With HSE06 (partly with r2SCAN force constants) + T-matrix and Boltzmann transport, we obtain for In on B's site in cubic BAs in F-43m (neutral, 1e20 defects/cm³) (remark: the same calculation in r2SCAN missed its lab check; from a small supercell, whose images affect the defect strongly) a lattice thermal conductivity κL at room temperature in the mass-only approximation for defect scattering of 159 W/(m K) and a κL (300 K, defect IFC perturbation only) of 184 W/(m K). With HSE06 (partly with r2SCAN force constants) + T-matrix and Boltzmann transport, we obtain for a W_i center in zinc-blende Ge0.5Si0.5 (ordered model, neutral, 1e20 defects/cm³) (remark: the same calculation in r2SCAN missed its lab check; from a small supercell, whose images affect the defect strongly; the real, disordered material conducts heat much less well) a κL (300 K, boundary MFP 20 nm) of 6.45 W/(m K), a κL (300 K, boundary MFP 100 nm) of 11.2 W/(m K) and a κL (300 K, boundary MFP 1000 nm) of 18.3 W/(m K). Calculations on a P_Ge center in argutite (germania) (charge +1, no free-carrier scattering, averaged over directions) with r2SCAN + T-matrix and Boltzmann transport (remark: this method missed its lab check on dopants that give free carriers; the defect's scattering is probably a little low) yield a κ_lat(300 K) at a defect concentration of 1×10¹⁷ cm⁻³ of 53.5 W/(m K), a lattice component of the thermal conductivity at room temperature with 1 × 10¹⁸ defects per cm³ of 53.4 W/(m K), a lattice heat conductivity for 1 × 10¹⁹ defects per cubic centimeter at room temperature of 52.7 W/(m K), a kph (300 K, defect conc. 1e20 cm⁻³) of 47.0 W/(m K) and a 300 K lattice thermal conductivity at a defect density of 1E21 cm-3 of 28.7 W/(m K). With r2SCAN + T-matrix and Boltzmann transport, we obtain for a B_As center in zinc-blende aluminum arsenide in F-43m, no. 216 (charge -2, no free-carrier scattering, 1e20 defects/cm³) (remark: this method missed its lab check on dopants that give free carriers; the defect's scattering is probably a little low) a κL (300 K, boundary MFP 20 nm) of 7.29 W/(m K), a κL (300 K, boundary MFP 100 nm) of 16.5 W/(m K) and a κL (300 K, boundary MFP 1000 nm) of 33.8 W/(m K). With r2SCAN + T-matrix and Boltzmann transport, we obtain for an Ir_Si center in diamond cubic silicon in Fd-3m, no. 227 (charge +1, no free-carrier scattering, 1e20 defects/cm³) (remark: this method missed its lab check on dopants that give free carriers) a κL (300 K, boundary MFP 20 nm) of 13.2 W/(m K), a κL (300 K, boundary MFP 100 nm) of 24.7 W/(m K) and a κL (300 K, boundary MFP 1000 nm) of 34.9 W/(m K). With HSE06 (partly with r2SCAN force constants) + T-matrix and Boltzmann transport, we obtain for a Zn_Ga center in monoclinic gallium(III) oxide (tetrahedral Ga site, charge -1, no free-carrier scattering, 1e20 defects/cm³, axes b < c < a) (remark: the same calculation in r2SCAN missed its lab check on dopants that give free carriers; the defect's scattering is probably a little low) a lattice thermal conductivity κ_lat in the [100] direction at room temperature of 11.8 W/(m K), a lattice thermal conductivity along the b axis at room temperature of 18.8 W/(m K) and a lattice thermal conductivity perpendicular to the ab plane at room temperature of 15.8 W/(m K). With PBEsol (partly with r2SCAN force constants) + T-matrix and Boltzmann transport, we obtain for V_In in ZB indium phosphide (charge -3, no free-carrier scattering) (remark: the same calculation in r2SCAN missed its lab check on dopants that give free carriers; the defect's scattering is probably a little low; the change in the bonds probably reaches beyond the atoms calculated; from a small supercell, whose images affect the defect strongly; a lower structure may have been missed; this charge state may not be the stable one) a κ_lat(300 K) at a defect concentration of 1×10¹⁷ cm⁻³ of 50.4 W/(m K), a lattice component of the thermal conductivity at room temperature with 1 × 10¹⁸ defects per cm³ of 45.4 W/(m K), a lattice heat conductivity for 1 × 10¹⁹ defects per cubic centimeter at room temperature of 29.1 W/(m K) and a kph (300 K, defect conc. 1e20 cm⁻³) of 12.1 W/(m K). Calculations on Au on Mg's site in MgO in Fm-3m (charge +1, 2 unpaired electrons, no free-carrier scattering, 1e20 defects/cm³) with r2SCAN + T-matrix and Boltzmann transport (remark: this method missed its lab check on dopants that give free carriers; the defect's scattering is probably a little low; leaves out scattering by the defect's spin or reorientation) yield a κL (300 K, defect IFC perturbation only) of 48.2 W/(m K). Calculations on a P_N center in alpha-gallium nitride (neutral, 1e20 defects/cm³) with PBEsol (partly with r2SCAN force constants) + T-matrix and Boltzmann transport (remark: the same calculation in r2SCAN missed its lab check) yield a lattice thermal conductivity perpendicular to the c axis at room temperature of 151 W/(m K) and a κph(300 K) along c of 151 W/(m K). Calculations on a Ge_C center in 4H-silicon carbide (4H polytype, hexagonal (h) C site, neutral, averaged over directions) with PBEsol (partly with r2SCAN force constants) + T-matrix and Boltzmann transport (remark: the same calculation in r2SCAN missed its lab check) yield a κ_lat(300 K) at a defect concentration of 1×10¹⁷ cm⁻³ of 422 W/(m K), a lattice component of the thermal conductivity at room temperature with 1 × 10¹⁸ defects per cm³ of 398 W/(m K), a lattice heat conductivity for 1 × 10¹⁹ defects per cubic centimeter at room temperature of 310 W/(m K) and a kph (300 K, defect conc. 1e20 cm⁻³) of 170 W/(m K). Calculations on a Na_Ga center in cubic gallium phosphide (charge -2, no free-carrier scattering) with PBEsol (partly with r2SCAN force constants) + T-matrix and Boltzmann transport (remark: the same calculation in r2SCAN missed its lab check on dopants that give free carriers; the defect's scattering is probably a little low) yield a κ_lat(300 K) at a defect concentration of 1×10¹⁷ cm⁻³ of 95.4 W/(m K), a lattice component of the thermal conductivity at room temperature with 1 × 10¹⁸ defects per cm³ of 86.3 W/(m K), a lattice heat conductivity for 1 × 10¹⁹ defects per cubic centimeter at room temperature of 60.8 W/(m K), a kph (300 K, defect conc. 1e20 cm⁻³) of 30.0 W/(m K) and a 300 K lattice thermal conductivity at a defect density of 1E21 cm-3 of 11.5 W/(m K). With PBEsol (partly with r2SCAN force constants) + T-matrix and Boltzmann transport, we obtain for a Li_Ge center in diamond-cubic germanium (charge -1, 2 unpaired electrons, no free-carrier scattering, 1e20 defects/cm³) (remark: the same calculation in r2SCAN missed its lab check on dopants that give free carriers; leaves out scattering by the defect's spin or reorientation; rough, as its electronic state depends on the k-points; the host's gap nearly or wholly closes in this functional; rough, as an atom is too loosely held to be harmonic) a κL (300 K, boundary MFP 20 nm) of 4.88 W/(m K), a κL (300 K, boundary MFP 100 nm) of 7.53 W/(m K) and a κL (300 K, boundary MFP 1000 nm) of 10.5 W/(m K).